{"formula": "C1 Cl18 Cs2 Lu7", "sg": "R-3", "xc": "r2SCAN+rVV10", "enthalpy of formation [eV per atom]": -2.46}
{"formula": "Ac2 Ba3 N6 Pu1", "sg": "C2/m", "xc": "r2SCAN", "enthalpy of formation [eV per atom]": -1.01}
{"formula": "Br2 Cs7 H2 Sb1", "sg": "Imm2", "xc": "r2SCAN+rVV10", "enthalpy of formation [eV per atom]": -0.91}
{"formula": "Ce2 Hf3 N6 Pu1", "sg": "C2/m", "xc": "r2SCAN", "enthalpy of formation [eV per atom]": -1.86}
{"formula": "P1 Pt1 Sc1", "sg": "P-62m", "xc": "r2SCAN", "enthalpy of formation [eV per atom]": -1.33}
{"formula": "Bi1 La1 O4", "sg": "I4_1/a", "xc": "r2SCAN", "enthalpy of formation [eV per atom]": -2.15}
{"formula": "Cu1 Nb1 Sn1", "sg": "Pnma", "xc": "r2SCAN", "enthalpy of formation [eV per atom]": -0.05}
{"formula": "Ba8P5Se", "sg": "I-4", "xc": "r2SCAN+rVV10", "enthalpy of formation [eV per atom]": -1.42}
{"formula": "Ir2 Ni1 O9 Sr3", "sg": "P-3m1", "xc": "r2SCAN+U", "enthalpy of formation [eV per atom]": -1.96}
{"formula": "Cs2CdCrCl6", "sg": "I4/mmm", "xc": "r2SCAN+U+rVV10", "enthalpy of formation [eV per atom]": -1.79}
{"formula": "C2H4N2O4", "sg": "P-1", "xc": "r2SCAN+rVV10", "enthalpy of formation [eV per atom]": -0.45}
{"formula": "F6 Ga1 K1 Pb1", "sg": "P312", "xc": "r2SCAN", "enthalpy of formation [eV per atom]": -2.81}
{"formula": "Ag1 O8 Se2 Tl3", "sg": "P-3m1", "xc": "r2SCAN", "enthalpy of formation [eV per atom]": -0.81}
{"formula": "Mo1 O13 P4", "sg": "P2_12_12_1", "xc": "r2SCAN", "enthalpy of formation [eV per atom]": -2.06}
{"formula": "As2 Ni7 Sb2 Ti1", "sg": "I4/mmm", "xc": "r2SCAN", "enthalpy of formation [eV per atom]": -0.28}
{"formula": "Ca1 Ga1 Ir2 Ti1", "sg": "I-4m2", "xc": "r2SCAN", "enthalpy of formation [eV per atom]": -0.75}